Computed values

Q: What does r2SCAN give for the (100) surface plane of tetragonal AlLiGe₂P₄ (I-4, tetragonal)?
A: The specific surface energy is 0.8 J m-2.

Task: estimate the r2SCAN result for Cu2MoTe4 (I-43m).
Answer: formation enthalpy -0.1 eV atom⁻¹

Task: estimate the r2SCAN result for rhombohedral ReTi₃Sc₄N₈ (R-3m, rhombohedral).
Answer: bulk modulus B 266 GPa

Q: What does r2SCAN give for the (013) surface plane of orthorhombic dimanganese boride (slab: large)?
A: The meta-GGA (r2SCAN) adsorption energy for *H is -0.37 eV, the meta-GGA (r2SCAN) adsorption energy for *Cl is -1.41 eV and the r2SCAN-calculated ΔΔE_ads(H − Cl) is 1.04 eV.

Q: What does r2SCAN+rVV10 give for rhombohedral COS (carbonyl sulphide) (R3m, rhombohedral)?
A: The total magnetic moment per atom is 0.0 Bohr magnetons per atom.

Task: estimate the r2SCAN+rVV10 result for monoclinic Cs₂GeCl₄ (C2/m, monoclinic).
Answer: formation enthalpy -1.8 eV atom⁻¹

Task: estimate the PBEsol result for monoclinic Ir₃Ti₂Sc (C2/m, monoclinic).
Answer: shear modulus of elasticity 84 GPa and Young's modulus E 224 GPa

Task: estimate the r2SCAN result for tetragonal Al₂Ru₂Si (I4/mmm, tetragonal).
Answer: ρ_calc 7.20 g/cm^3, ΔE vs. competing phases 80 meV per atom, cohesive energy (E_coh) 5.56 eV atom⁻¹ and DOS at EF 0.13 per eV per atom

Q: What does r2SCAN+rVV10 with independent particles and G0W0's gap give for orthorhombic AlSbO₄ (aluminium antimonate) (Pna2₁, orthorhombic) (gap: G0W0, wavelength: 589, thickness: 500)?
A: The polarization-dependent absorption edge shift is 0.40 eV, the absorption coefficient at 589 nm is 0.00 per μm, the photovoltaic efficiency limit for an absorber thickness of 500 nm is 0.0 %, the ion-clamped dielectric constant within the independent-particle approximation (IPA) is 3.38 and the Abbe number is 58.7.

Q: What does HSE06 give for triclinic Ba₂₀OTe₁₉ (P-1, triclinic)?
A: The calculated E_gap is 2.4 eV.

Task: estimate the r2SCAN+rVV10 result for monoclinic TlAl₃B₄O₁₂ (C2/c, monoclinic).
Answer: atomic volume 9 Å^3/atom

Q: What does DD-r2SCANH with spin-orbit coupling give for triclinic NbIrTi₆Sr₁₆O₃₂ (P-1, triclinic)?
A: The calculated E_gap is 2.4 eV.